At the r2SCAN meta-GGA level, the Va(Hf)⁰ defect (next to 5 N and 1 O) in Hf₅N₅O₂ (C2/m) (36 atoms per supercell) shows a density of states within about 0.4 eV of the Fermi level of 0.086 states/eV per atom.
At the DFT-LDA level, Mn₂Co₂N (Cmmm) shows a density of states within about 0.4 eV of the Fermi level of 1.026 states/eV per atom, a spin polarisation near the Fermi level of 13.12 % and a largest spin moment on one atom of 2.157 μB.
At the GFN1-xTB (tight binding) level, Mo₆InSe₈ Chevrel phase shows a density of states within about 0.4 eV of the Fermi level of 0.751 states/eV per atom.
According to DFT (PBE), Cu substituting for Pt (site 3 of 4) in Pt2PbO4 (P-1) (1 in 8) has a density of states within about 0.4 eV of the Fermi level of 0.344 states/eV per atom.
According to PBE+D3(BJ), the P(S) defect (site 1 of 2) in GeSSe (P3m1) (12.5% P doping) has a density of states within about 0.4 eV of the Fermi level of 0.290 states/eV per atom.
According to r²SCAN+D3(BJ), the Te(Se) defect (next to 3 W) in TaWS₃Se (P3m1) (sublattice concentration 1/6) has a density of states within about 0.4 eV of the Fermi level of 0.327 states/eV per atom.
According to r2SCAN meta-GGA, N substituting for B (9-fold site) in Ta3B4 (Immm) (1 in 20) has a density of states within about 0.4 eV of the Fermi level of 0.258 states/eV per atom.
According to DFT-LDA, the S(Te) defect (site 2 of 3) in ordered ScTe₀.₅Se₀.₅ (P3m1) (sublattice concentration 1/9) has a density of states within about 0.4 eV of the Fermi level of 0.564 states/eV per atom.
At the DFT (PBEsol) level, the Ag(Cu) defect in infinite-layer CaCuO₂ (25% Ag doping) shows a density of states within about 0.4 eV of the Fermi level of 0.186 states/eV per atom.
At the DFT (PBEsol) level, Pt₂Bi₃Sb (R3̄) shows a density of states within about 0.4 eV of the Fermi level of 0.326 states/eV per atom, a shear modulus (Hill average) of 36.07 GPa, a Young's modulus (Hill average) of 96.67 GPa, an elastic constant C11 of 143.0 GPa, an elastic constant C12 of 78.59 GPa and an elastic constant C13 of 80.23 GPa.
According to rVV10, W3Mo4 (R3m) (remark: doubtful) has a density of states within about 0.4 eV of the Fermi level of 0.563 states/eV per atom.
At the DFT (PBEsol) level, the Va(C)⁰ defect (next to 6 Ti) in TiHfCN (R3m) (32 atoms per supercell) shows a density of states within about 0.4 eV of the Fermi level of 0.275 states/eV per atom.
According to r2SCAN meta-GGA, MoW2N3 (P31c) has a density of states within about 0.4 eV of the Fermi level of 0.532 states/eV per atom.
At the revPBE level, Pb substituting for Ag in AgAl4 (P-6m2) (25% Pb) shows a density of states within about 0.4 eV of the Fermi level of 0.385 states/eV per atom.
At the PBE+D3(BJ) level, the Ga(W) defect (site 1 of 2) in TaW₂MoS₈ (Pmm2) (sublattice concentration 1/4) shows a density of states within about 0.4 eV of the Fermi level of 0.243 states/eV per atom.
At the DFT-LDA level, the Zn(Cu) defect (next to 4 Co, 4 Cu and 4 Fe) in Fe₂Co₃Cu₃ (P4mm) (16.7% Zn doping) shows a density of states within about 0.4 eV of the Fermi level of 0.957 states/eV per atom, a spin polarisation near the Fermi level of -37.78 %, a net spin moment of the cell of 18.41 μB and a largest spin moment on one atom of 2.504 μB.
According to DFT (PBE), the Va(C)⁰ defect (site 3 of 3) in Si₄GeC₃ (Cm) (32 atoms per supercell) has a density of states within about 0.4 eV of the Fermi level of 0.107 states/eV per atom.
At the PBE+D3(BJ) level, 1T-tantalum diselenide shows a density of states within about 0.4 eV of the Fermi level of 0.468 states/eV per atom.
According to WC, Ru₃TiAl₂ (P3̄m1) has a density of states within about 0.4 eV of the Fermi level of 0.596 states/eV per atom.
At the DFT (PBE) level, CaFe₂PAs (I4mm) shows a density of states within about 0.4 eV of the Fermi level of 0.580 states/eV per atom.
According to LAK, C substituting for N in HfTiN2 (P-3m1) (12.5% C) has a density of states within about 0.4 eV of the Fermi level of 0.288 states/eV per atom.
At the DFT (PBE) level, the O(N) defect (site 1 of 8) in ordered Ta₀.₃₇₅Nb₀.₆₂₅N (P3m1) (12.5% O doping) shows a density of states within about 0.4 eV of the Fermi level of 0.200 states/eV per atom.
At the vdW-DF-C09 level, Zn₇Ag (P6̄m2) shows a density of states within about 0.4 eV of the Fermi level of 0.178 states/eV per atom.
According to DFT (PBE), the Pb(Tl) defect in LiPd₂Tl (I4/mmm) (sublattice concentration 1/8) has a density of states within about 0.4 eV of the Fermi level of 0.283 states/eV per atom.